Task: estimate the DFT-r2SCAN result for NiAl2 (Fm-3m) (on the lattice of PdAl2) (remark: doubtful: differences from other cells or methods may come from unequal k-meshes, smearings or other settings).
Answer: G_Hill 44.35 GPa, VRH-averaged elastic modulus E 108.1 GPa, elastic modulus C11 120.8 GPa, elastic modulus C12 35.81 GPa and elastic modulus C44 45.63 GPa

Task: estimate the PET-MAD-S 1.6 (machine-learned potential) result for rhombohedral Fr2Pt2Br3Cl3 (R-3m).
Answer: G_Hill 24.58 GPa, VRH-averaged elastic modulus E 64.06 GPa, elastic modulus C11 86.21 GPa, elastic modulus C12 36.14 GPa, elastic modulus C13 40.87 GPa and elastic modulus C33 79.42 GPa